According to DFT-r2SCAN, orthorhombic RbMn$_7$Ge$_2$ (rubidium manganese germanide) [Cmcm, orthorhombic] has a weighted surface energy γ̄ (Wulff shape) of 0.59 J m-2, a proportion of the equilibrium particle surface occupied by the dominant facet type of 53 %, an elongation of the equilibrium crystal shape of 1.02 and an energy of formation for a particle 5 nanometres in size of 0.071 eV per atom. At the DFT-r2SCAN level, monoclinic ScHf$_5$N$_4$ (scandium hafnium nitride) [C2/m, monoclinic] shows a G of 118 GPa and an E-modulus of 297 GPa. At the r2SCAN+rVV10 level, trigonal HgTe$_4$ (mercury telluride) [P3$_1$21, trigonal] shows a bulk modulus B of 24 GPa. At the DFT-r2SCAN level, rhombohedral Ti$_3$Re$_{23}$Si$_3$ (titanium rhenium silicide) [R3m, rhombohedral] shows a G of 111 GPa and an E-modulus of 298 GPa. According to DFT-r2SCAN, rhombohedral lithium tungstate(21$\bar{3}$1) [R$\bar{3}$, rhombohedral] has an IP of 7.28 eV. At the r2SCAN+rVV10 level, orthorhombic ordered Ba$_{0.75}$Sr$_{0.25}$O$_2$(100) [Cmmm, orthorhombic] (remark: from the mean of two faces 0.3 eV apart; the crystal distorts in a learned potential) shows a semilocal ionization energy of 4.74 eV and a semilocal electron affinity χ = E$_{vac}$ − E$_C$ of 1.99 eV. According to DFT-HSE06, monoclinic ordered Cd$_{0.5}$Zn$_{0.5}$SnN$_2$ [Pc, monoclinic] has a theoretical smallest valence-to-conduction band separation at the same k-point of 1.07 eV and a theoretical E$_g$^SOC of 1.07 eV. At the DFT-r2SCAN level, orthorhombic PZO [Pnma, orthorhombic] shows a mass density of 8.15 g/cm³ and a cohesion energy of 6.10 eV per atom. Experimentally, PbZrO3 (Pbam) has a density of 8.3 g/cm³. According to HSE06, as a correction to r2SCAN+rVV10, the (001) surface of Bi5SbO8(NO3)4 [P2] (atoms: as cut) has an ionisation potential at the HSE06 level of 8.65 eV and an electron affinity (EA) from the HSE06 hybrid functional of 5.42 eV. At the DFT-r2SCAN level, tetragonal ordered Sn$_{0.1}$Ge$_{0.4}$Si$_{0.5}$(213) [I$\bar{4}$, tetragonal] (remark: may be polar) shows an E$_{surf}$ of 1.34 J m-2. At the DFT-r2SCAN level, tetragonal TiNbS (titanium niobium sulfide) [P4/nmm, tetragonal] shows a G of 46 GPa and an E-modulus of 111 GPa. According to DFT-r2SCAN, CaNiAl2 [Cmcm] has a volume of 18.6 Å³ per atom. At the DFT-r2SCAN level, monoclinic CaCu$_2$ZrO$_4$ (calcium copper zirconium oxide) [P2/c, monoclinic] shows a volume of 14.4 Å³ per atom. According to DFT-r2SCAN, rhombohedral Ti-Al compound Ti$_3$Al$_{25}$ [R$\bar{3}$m, rhombohedral] has a mass density of 3.07 g/cm³, a cohesion energy of 3.87 eV per atom and a density of states at the Fermi level of 0.388 per eV per atom. At the r2SCAN+D4 level, Ra5Hg3Sb [I4/mmm] shows a theoretical E$_{gap}$ of 0.00 eV. According to DFT-r2SCAN, La2MgO2 [I4/mmm] has a G of 26 GPa and an E-modulus of 66 GPa.